{"formula": "hcp rhenium", "sg": "P6₃/mmc", "case": "r2SCAN lattice parameters and atomic positions", "xc": "PBEsol + Boltzmann transport with a constant mean free path", "remark": "the same calculation in r2SCAN missed its lab check; the lattice has imaginary phonons at 295 K in one or more functionals", "ordinary Hall coefficient for B ∥ a and ω_cτ ≪ 1 at 295 K (R_H < 0 for electrons) [×10⁻¹⁰ m³/C]": 0.197, "ordinary part of the weak-field Hall coefficient at 295 K for H//c (R_H < 0 if electron-like) [×10⁻¹⁰ m³/C]": 1.06, "low-field ordinary Hall constant at 295 K, averaged over field directions (positive if hole-like) [×10⁻¹⁰ m³/C]": 0.485}